Computed values

- BaAuGa<sub>2</sub>, slab model of the (001) surface, about 14 Å thick, orientation given in the ordered crystal's axes, with indium in place of the outermost gallium: MS-B86bl work function 3.59 eV
- tetragonal FeCo<sub>2</sub>Pt<sub>5</sub>Ni<sub>2</sub> (space group P4/mmm), (110) slab, 5.7 Å thick: DFT-r2SCAN work function 5.10 eV
- hexagonal Sc<sub>2</sub>InSe (space group P6<sub>3</sub>/mmc), (11-20) slab, 5.4 Å thick: DFT-HSE06 work function 3.33 eV
- rhombohedral Sc<sub>2</sub>ZrN<sub>2</sub> (space group R-3m), (11-20) slab, 8.0 Å thick: HSEsol work function 3.11 eV
- V2MoB4 (space group Immm), (100) surface, 7.5 Å film: DFT-r2SCAN work function 4.68 eV
- orthorhombic Pt<sub>3</sub>Ni<sub>4</sub> (space group Immm), (010) slab, 3.6 Å thick: WC work function 4.90 eV
- orthorhombic PdZn<sub>5</sub> (space group Amm2), (010) slab, 7.0 Å thick: DFT-PBEsol work function 4.34 eV
- rhombohedral W<sub>5</sub>Mo<sub>3</sub> (space group R32), (10-10) slab, 4.1 Å thick: DFT-r2SCAN work function 4.34 eV
- Mg5LaY2 (space group I4/mmm), (100) surface, 13.2 Å film: DFT-r2SCAN work function 3.48 eV
- orthorhombic TiWB<sub>2</sub> (space group Pmc2<sub>1</sub>), (010) slab, 13.4 Å thick: DFT-r2SCAN work function 4.51 eV
- HfZrS<sub>2</sub>Te<sub>2</sub>, atomically thin sheet: DFT (LDA) work function 5.22 eV
- rhombohedral Mg<sub>3</sub>Y<sub>4</sub>Bi (space group R-3m), (11-20) slab, 10.6 Å thick: HSE12s work function 3.63 eV
- Nb<sub>2</sub>CSe<sub>2</sub>, N on the C site in a sheet, 1 in every 9 substituted: HISS (remark: doubtful: the cells may differ in a second way, such as a distortion that only some of them made, so their differences needn't come from the stated change) work function 5.16 eV
- tetragonal Ag<sub>3</sub>Te<sub>2</sub> (space group P-42<sub>1</sub>m), (101) slab, 8.3 Å thick: DFT-HSE06 work function 5.55 eV
- orthorhombic LaO<sub>3</sub> (space group Cmcm), (001) slab, 10.4 Å thick: HISS (remark: doubtful: the cell's symmetry or starting geometry may have kept it from a lower structure) work function 5.85 eV
- eta-manganese(II) nitride (space group I4/mmm), (101) slab, 5.4 Å thick: DFT-PBEsol (remark: not the ground state; doubtful) work function 4.34 eV
- MoFePtNi, (100) film, about 7 Å thick, with Cr for the outermost Fe: DFT-PBEsol work function 4.66 eV
- monoclinic V<sub>9</sub>W (space group P2<sub>1</sub>/m), (100) slab, 14.0 Å thick: DFT-HSE06 work function 3.84 eV
- orthorhombic Ni<sub>5</sub>Si<sub>2</sub> (space group Cccm), (110) slab, 10.0 Å thick: DFT (LDA) work function 4.95 eV
- NiAu2 (space group C2/m), (001) surface, 13.4 Å film: DFT-PBEsol work function 5.01 eV
- Ag3In2Sn2 (space group C2/m), (110) surface, 9.0 Å film: DFT-HSE06 work function 4.26 eV
- hexagonal HfNiAl (space group P-62m), (10-10) slab, 5.9 Å thick: DFT-r2SCAN work function 3.96 eV
- rhombohedral SrIrZnSn (space group R3m), (11-20) slab, 4.4 Å thick: DFT-r2SCAN work function 3.23 eV
- cubic NbRuNiAl (space group F-43m), (110) slab, 4.3 Å thick: HISS work function 4.17 eV
- KPtF6 (space group R-3m), (11-20) surface, 7.6 Å film: r2SCAN+D3(BJ)+SOC work function 8.43 eV
- monoclinic YAu<sub>4</sub> (space group C2/m), (100) slab, 10.0 Å thick: rMS-RPBEl work function 4.36 eV
- tetragonal TaPd<sub>2</sub>Zn (space group P4/mmm), (110) slab, 8.0 Å thick: mBEEF work function 4.54 eV
- Hf<sub>3</sub>Al<sub>2</sub>, slab model of the (100) surface, ~11 Å thick, outermost Al replaced by Sn: BEEF-vdW work function 4.13 eV
- Pd4As (space group P-421c), (001) surface, 11.3 Å film: DFT-r2SCAN work function 4.72 eV
- tetragonal Co<sub>3</sub>PdNi<sub>3</sub> (space group I4mm), (100) slab, 5.0 Å thick: DFT-r2SCAN work function 4.64 eV
- MgSc3Ir2 (space group P4/mmm), (110) surface, 8.8 Å film: rev-vdW-DF2 work function 3.86 eV
- AuZn5 (space group P21/m), (010) surface, 12.0 Å film: DFT-r2SCAN work function 4.09 eV